compound & space group & case & theory & result & expt. \\
\hline
layered lithium niobite & - & Cd_Nb, 1 in 8 & DFT (r2SCAN) & lattice constant a 2.937 Å; lattice constant c 10.40 Å; mean distance from the doped site to its 6 nearest neighbours 2.241 Å; change in volume per atom 2.045 % & - \\
YInGeS4 & P21 & - & hybrid DFT (HSE06) & lattice constant a 6.510 Å; lattice constant b 6.698 Å; lattice constant c 8.710 Å & - \\
Ca4NiO6 & R-3c & Sc_Ca (8-fold site), 12.5% Sc & DFT (r2SCAN) & lattice constant a 9.068 Å; lattice constant c 11.01 Å; mean distance from the doped site to its 8 nearest neighbours 2.345 Å; change in volume per atom -1.685 % & - \\
Ti2In & Cmcm & Ga_In, 1 in 12 & DFT (r2SCAN) & lattice constant a 3.126 Å; lattice constant b 14.50 Å; lattice constant c 4.815 Å; mean distance from the doped site to its 12 nearest neighbours 2.928 Å; change in volume per atom -1.046 % & - \\
Pb7S2Se3Te2 & P-1 & Sb_Se (site 1 of 2), 1 in 6 & DFT (r2SCAN) & lattice constant a 4.388 Å; lattice constant b 7.661 Å; lattice constant c 13.26 Å; mean distance from the doped site to its 6 nearest neighbours 3.125 Å; change in volume per atom 0.710 % & - \\
Ti8C5 & R-3m & - & DFT (r2SCAN) & lattice constant a 6.121 Å; lattice constant c 14.85 Å & a = 6.115, c = 14.9 Å (trigonal ordered) \\
Ag2SiTe3 & Cc & Br_Te (site 1 of 3), 1 in 18 & DFT-PBEsol & lattice constant a 7.465 Å; lattice constant b 13.29 Å; lattice constant c 7.515 Å; mean distance from the doped site to its 4 nearest neighbours 3.120 Å; change in volume per atom 1.447 % & - \\
Ir2Ga9 & Pc & Ge substituting for Ga (site 4 of 9), 1 in 36 & DFT (r2SCAN) & lattice constant a 6.441 Å; lattice constant b 6.401 Å; lattice constant c 8.756 Å; mean distance from the doped site to its 12 nearest neighbours 2.907 Å; change in volume per atom -0.067 % & - \\